Simulation summary

Within DFT-HSE06, germanium at the gallium position adjacent to lithium at the gallium position in GaN (charge +1, spin 1, about C1 symmetry, nucleus: Ga with 4 N at 1.93 to 1.95 Å, 1.95 Å from the atom with the most spin) (remark: the isotropic part lacks core polarization) is found to have an isotropic hyperfine parameter a(⁶⁹Ga) of -50.3 MHz and a Ga-69 dipolar hyperfine constant A_dip (A∥ = A_iso + 2A_dip) of -0.65 MHz. Within DFT-HSE06, beryllium at the gallium position adjacent to fluorine at the oxygen position in β-Ga2O3 (charge +1, spin 1/2, on the Ga site with 4 O at a mean 1.84 Å and the O site with 3 Ga at a mean 1.91 Å, about C1 symmetry, nucleus: Ga with 4 O at 1.83 to 1.87 Å, 3.25 Å from the atom with the most spin) (remark: the isotropic part lacks core polarization) is found to have an isotropic hyperfine parameter a(⁶⁹Ga) of -24.5 MHz and a Ga-69 dipolar hyperfine constant A_dip (A∥ = A_iso + 2A_dip) of 0.53 MHz.